First-principles data

When an antiparallel bilayer with MgBr₂ over SnSe₂ in the intermediate stacking half-way from AbC AcB to AbC BaC (registry given bottom first, anions in caps, strained to a shared lattice constant a) is calculated with optB86b-vdW (remark: not checked against measurements; sensitive to the choice of valence shells), the relative energy ΔE (reference: AbC AcB stacking) is 13.24 meV per unit cell and the van der Waals gap (distance between facing atomic planes) is 3.330 Å.
When the SnSSe-on-ZrSe₂ bilayer with the SnSSe layer ordered Se-Sn-S upward, in the intermediate stacking midway between AbC AcB and AbC BaC (registry given bottom first, anions in caps, strained to a shared lattice constant a) is calculated with rev-vdW-DF2 (remark: not checked against measurements; sensitive to the choice of valence shells), the relative energy ΔE (reference: AbC AcB stacking) is 24.47 meV per unit cell and the van der Waals gap (distance between facing atomic planes) is 3.145 Å.